DFT results

Crystal & System & Functional & Remark & O K-edge XANES onset energy at σ = 0.25 Mb [eV] & O K-edge XAS centroid (528–548 eV) [eV] & Energy position of peak 1 of 2 in the O K-edge X-ray absorption near-edge structure [eV] & hν at the 2nd of 2 O K-edge absorption maxima [eV] \\
\hline
a-InGaZnO4 at a low density of 5.53 g/cm³ & O atom (neighbours Ga at 1.88 Å (which has 4 O), Ga at 1.95 Å (4 O), Zn at 2.06 Å (4 O), Zn at 2.23 Å (5 O)), quenched sample no. 2, free of defects, convolved with a 1 eV broadening function, energies calibrated on the observed peak of ZnO & LAK with a full core hole on r2SCAN geometries & such values missed their lab check; a learned potential made the glass & 532.60 & 538.23 & 535.1 & 540.1 \\